compound; case; theory; remark; initial-state N 1s binding-energy shift from the perfect crystal (one atom 1.7 Å from the defect's centre) [eV]; initial-state N 1s binding-energy shift from the perfect crystal (one atom 2.0 Å from the defect's centre) [eV]; initial-state N 1s binding-energy shift from the perfect crystal (mean over 2 atoms 2.9 Å from the defect's centre) [eV]; initial-state N 1s binding-energy shift from the perfect crystal (mean over 2 atoms 3.0 Å from the defect's centre) [eV]; initial-state N 1s binding-energy shift from the perfect crystal (one atom 3.7 Å from the defect's centre) [eV]; initial-state N 1s binding-energy shift from the perfect crystal (one atom 3.9 Å from the defect's centre) [eV]
wurtzite aluminium nitride; Zr_Al-Zr_Al, q = -2; r2SCAN; such values missed their lab check; -1.94; -1.09; -1.52; -1.28; -1.28; -0.04